## PdWNb (P4/nmm, #129)
r²SCAN results
average Bader volume per Nb atom: 13.6 Å3
average Bader volume per W atom: 17.9 Å3
average Bader volume per Pd atom: 17.2 Å3

## TaAc2LiS6 (R-3, #148)
r²SCAN results
average Bader volume per Li atom: 3.3 Å3
average Bader volume per Ac atom: 24.7 Å3
average Bader volume per Ta atom: 11.5 Å3
average Bader volume per S atom: 26.8 Å3

## CoNb (Pnma, #62)
r²SCAN results
average Bader volume per Nb atom: 14.3 Å3
average Bader volume per Co atom: 14.4 Å3

## Al5CuCoLa (Imm2, #44)
r²SCAN results
average Bader volume per La atom: 22.6 Å3
average Bader volume per Co atom: 29.9 Å3
average Bader volume per Cu atom: 26.7 Å3
average Bader volume per Al atom: 11.7 Å3

## PbAgNa2F8 (Cmmm, #65)
r²SCAN results
average Bader volume per Na atom: 8.1 Å3
average Bader volume per Ag atom: 16.7 Å3
average Bader volume per Pb atom: 13.1 Å3
average Bader volume per F atom: 16.6 Å3

## TlNF (P21/c, #14)
r2SCAN+rVV10 results
average Bader volume per Tl atom: 30.7 Å3
average Bader volume per N atom: 19.3 Å3
average Bader volume per F atom: 14.3 Å3

## C8HN4O2Rb (P21/c, #14)
r2SCAN+rVV10 results
average Bader volume per Rb atom: 25.5 Å3
average Bader volume per C atom: 8.4 Å3
average Bader volume per O atom: 18.3 Å3
average Bader volume per N atom: 19.5 Å3
average Bader volume per H atom: 3.2 Å3

## C14H4N2O8Zn2 (P42/mnm, #136)
r2SCAN+rVV10 results
average Bader volume per Zn atom: 10.1 Å3
average Bader volume per C atom: 8.7 Å3
average Bader volume per O atom: 17.4 Å3
average Bader volume per N atom: 12.3 Å3
average Bader volume per H atom: 6.0 Å3

## GaMgY (P63/mmc, #194)
r²SCAN results
average Bader volume per Y atom: 17.7 Å3
average Bader volume per Mg atom: 9.0 Å3
average Bader volume per Ga atom: 39.4 Å3

## cubic TiS2 (Fd-3m)
r²SCAN results
average Bader volume per Ti atom: 8.7 Å3
average Bader volume per S atom: 25.2 Å3

## Ca3Ge3Si (C2/m)
r²SCAN results
average Bader volume per Ca atom: 14.9 Å3
average Bader volume per Ge atom: 31.0 Å3
average Bader volume per Si atom: 23.2 Å3

## MnSrF6 (P-31c, #163)
r2SCAN+U results
average Bader volume per Sr atom: 17.8 Å3
average Bader volume per Mn atom: 6.1 Å3
average Bader volume per F atom: 15.2 Å3

## RuRh2In4 (I4/mmm)
r²SCAN results
average Bader volume per Ru atom: 19.3 Å3
average Bader volume per Rh atom: 19.3 Å3
average Bader volume per In atom: 17.7 Å3

## SrLa2O4 (Pnma)
r²SCAN results
average Bader volume per Sr atom: 17.4 Å3
average Bader volume per La atom: 18.7 Å3
average Bader volume per O atom: 15.5 Å3

## GaCu2CaGe (Imm2, #44)
r²SCAN results
average Bader volume per Ca atom: 13.6 Å3
average Bader volume per Cu atom: 16.7 Å3
average Bader volume per Ga atom: 17.4 Å3
average Bader volume per Ge atom: 22.3 Å3

## Ti3La2BaO10 (Cmcm, #63)
r²SCAN results
average Bader volume per Ba atom: 25.0 Å3
average Bader volume per La atom: 17.2 Å3
average Bader volume per Ti atom: 6.9 Å3
average Bader volume per O atom: 13.3 Å3

## Y3BSe2 (Fddd)
r²SCAN results
average Bader volume per Y atom: 15.7 Å3
average Bader volume per B atom: 26.3 Å3
average Bader volume per Se atom: 31.5 Å3

## Ca2PI (R-3m)
r2SCAN+rVV10 results
average Bader volume per Ca atom: 14.7 Å3
average Bader volume per P atom: 39.9 Å3
average Bader volume per I atom: 47.6 Å3

## Fe2Pt2O7 (Fd-3m)
r2SCAN+U results
average Bader volume per Fe atom: 8.2 Å3
average Bader volume per Pt atom: 12.7 Å3
average Bader volume per O atom: 10.4 Å3

## BaKPSe4 (Pnma, #62)
r2SCAN+rVV10 results
average Bader volume per K atom: 23.2 Å3
average Bader volume per Ba atom: 27.0 Å3
average Bader volume per P atom: 14.3 Å3
average Bader volume per Se atom: 37.2 Å3

## FeCa2O3Br (P4/nmm, #129)
r2SCAN+U+rVV10 results
average Bader volume per Ca atom: 12.3 Å3
average Bader volume per Fe atom: 7.7 Å3
average Bader volume per O atom: 13.8 Å3
average Bader volume per Br atom: 34.0 Å3

## PuGaNa2Br6 (R3, #146)
r2SCAN+U results
average Bader volume per Na atom: 9.9 Å3
average Bader volume per Ga atom: 25.1 Å3
average Bader volume per Pu atom: 21.8 Å3
average Bader volume per Br atom: 42.7 Å3

## HgCu2SrBa2O6 (P4/mmm, #123)
r2SCAN+U results
average Bader volume per Ba atom: 24.2 Å3
average Bader volume per Sr atom: 15.3 Å3
average Bader volume per Cu atom: 11.0 Å3
average Bader volume per Hg atom: 32.1 Å3
average Bader volume per O atom: 13.5 Å3

## Pd3In2Sb2 (P21/c)
r²SCAN results
average Bader volume per Pd atom: 20.1 Å3
average Bader volume per In atom: 20.6 Å3
average Bader volume per Sb atom: 26.0 Å3